Calculations on Cu substituting for Al at the coincidence interface of IrAl(110) with O-terminated α-quartz SiO2(0001) (most stable site, one solute atom per 1.27 nm², matched at 10:6 surface cells, rotated by 0°, SiO2 strained by 1.4% and -0.6%) with r2SCAN (remark: an idealized interface, with no sites tried inside the SiO2; the partner has distorted; the host has moments that may be an artifact) yield a shortest Cu-Ir distance from the solute of 2.54 Å, a shortest Cu-Al distance from the solute of 2.69 Å, a shortest Cu-O distance from the solute of 3.45 Å, a Bader charge of the Cu solute of 0.17 e and a Cu solute Voronoi volume of 17.4 Å3.